Computed values

Formula; System; Theory; Remark; Result
hydrolytic Si–O scission in aqueous acid (H3O⁺) of the SiF3-OGe(OH)3 cluster representing the oxide of SiGe; 3 further explicit waters, etchant at 1 mol/L, associative path; r2SCAN-D4/SMD//B3LYP-D4; "this method missed its lab check; in ωB97M-V/SMD it lies below a neighboring minimum, so is no barrier from that side; probably too high, as the hydronium must stay beside the bond"; Gibbs energy of the third transition state relative to the separated reactants (H transfer, 25 °C) 40.0 kJ/mol
Si-N bond breaking in silicon nitride (modeled by the cluster Si(NH2)2(OH)-NHSiH3) by H2O with assistance from F⁻ in aqueous solution; 3 further explicit waters, etchant at 1 mol/L, associative path; r2SCAN-D4/SMD//B3LYP-D4; "this method missed its lab check; in ωB97M-V/SMD it lies below a neighboring minimum, so is no barrier from that side"; "Gibbs energy of the third transition state relative to the separated reactants (H transfer, 25 °C) 34.5 kJ/mol; Gibbs energy of the fourth transition state relative to the separated reactants (H transfer, 25 °C) 33.7 kJ/mol"
aqueous cleavage of the Si-H bond of SiH-H on an edge of a ten-atom cage cut from silicon and capped with H, as on a (100) face (a cluster model of silicon) by OH⁻; 3 further explicit waters, etchant at 1 mol/L, associative path; PBE0-D3(BJ)/SMD//B3LYP-D4; "this method missed its lab check; in ωB97M-V/SMD it lies below a neighboring minimum, so is no barrier from that side"; Gibbs energy of the third transition state relative to the separated reactants (H transfer, 25 °C) 45.2 kJ/mol
hydrolytic scission of the Si–Si bond of the silicon model cluster Si(OH)3-SiH3 in water with assistance from ethylenediamine (EDA); 3 further explicit waters, etchant at 1 mol/L, associative path; LC-ωPBE-D3(BJ)/SMD//B3LYP-D4; "this method missed its lab check; a structure keeps a stray imaginary mode"; Gibbs energy of the third transition state relative to the separated reactants (H transfer, 25 °C) 20.7 kJ/mol
cleavage of the Si–Si bond in the Si cluster model SiH2(SiH3)-SiH3 by aqueous F⁻; 1 further explicit water, etchant at 1 mol/L, associative path; LC-ωPBE-D3(BJ)/SMD//B3LYP-D4; "this method missed its lab check; no saddle was found, so a constrained structure stands in for it; with so few waters the separated reactants lie too high, so the etchant seems too reactive"; Gibbs energy of the third transition state relative to the separated reactants (Si-O forms, 25 °C) 83.5 kJ/mol
Si–O bond cleavage in Si(OH)F2-OSiH3 (SiO2 cluster model) by two HF molecules in aqueous solution; 3 further explicit waters, etchant at 1 mol/L, its parts already together, associative path; LC-ωPBE-D3(BJ)/SMD//B3LYP-D4; "this method missed its lab check; in ωB97M-V/SMD it lies below a neighboring minimum, so is no barrier from that side"; "Gibbs energy of the third transition state relative to the separated reactants (4 H transfers, 25 °C) 28.4 kJ/mol; Gibbs energy of the fifth transition state relative to the separated reactants (H transfer, 25 °C) 2.2 kJ/mol"
H3PO4-promoted hydrolytic cleavage of the Si–O bond of SiF3-OSi(NH2)3 (a cluster representing silicon oxynitride) in water; 3 further explicit waters, etchant at 1 mol/L, associative path; LC-ωPBE-D3(BJ)/SMD//B3LYP-D4; "this method missed its lab check; in ωB97M-V/SMD it lies below a neighboring minimum, so is no barrier from that side"; "Gibbs energy of the third transition state relative to the separated reactants (H transfer, 25 °C) -38.6 kJ/mol; Gibbs energy of the fourth transition state relative to the separated reactants (H transfer, 25 °C) -10.1 kJ/mol"
breaking of the Ge-O bond in a cluster model of GeO2, GeCl2(OH)-OGeH3, on reaction with HF in the aqueous phase; 3 further explicit waters, etchant at 1 mol/L, associative path; r2SCAN-D4/SMD//B3LYP-D4; "this method missed its lab check; the vibrations don't confirm a saddle"; Gibbs energy of the third transition state relative to the separated reactants (Ge-O breaks, 25 °C) 38.4 kJ/mol